At the DFT-HSE06 level, PaRbOSe2 (P21/m) shows a calculated bandgap of 3.1 eV.

At the DFT-HSE06 level, C17H13N (C2/c) shows a calculated bandgap of 4.1 eV.

According to DFT-HSE06, La5NSe4 (I4/mmm) has a calculated bandgap of 0.0 eV.

According to DFT-HSE06, W2VSe2S4 (P3m1) has a calculated bandgap of 0.7 eV.